First-principles data

Task: estimate the HSE06 result for tetragonal strontium silver platinum silicide SrAgPtSi$_2$ in #119.
Answer: density of states within about 0.2 eV of the Fermi energy 0.349 states/eV per atom, G$_{VRH}$ 48.88 GPa, VRH Young's modulus 126.4 GPa, stiffness matrix element C11 164.5 GPa, stiffness matrix element C12 52.18 GPa and stiffness matrix element C13 78.66 GPa

Q: What does PET-OMAD-S (machine-learned potential) give for Ba3SnTe4 in Pm-3m?
A: The Θ$_D$ (elastic) is 169.1 K.

Q: What does PET-OMAD-S (machine-learned potential) give for Sc3Al2N5 in R-3m?
A: The mean atomic volume is 10 Å^3/atom.

Q: What does PBEsol give for BaPdZn2Ga in Imm2 (at 2 GPa)?
A: The density of states within about 0.2 eV of the Fermi energy is 0.506 states/eV per atom.